Task: estimate the MPB, on r²SCAN with the gap of HSE06 result for LaGaN2 [P3121, no. 152].
Answer: min. pitch of two adjacent waveguides operating at 532 nm 579 nm

Q: What does MPB, on r²SCAN with the gap of HSE06 give for Ga2MoN4 [R-3, no. 148]?
A: The min. pitch of two adjacent waveguides operating at 532 nm is 576 nm.

Task: estimate the MPB, on r²SCAN with the gap of HSE06 result for HgTa2O6 [Pbcn].
Answer: min. pitch of two adjacent waveguides operating at 532 nm 778 nm

Task: estimate the MPB, on r²SCAN with the gap of HSE06 result for SnTa2O6 [P2/c, no. 13].
Answer: min. pitch of two adjacent waveguides operating at 532 nm 673 nm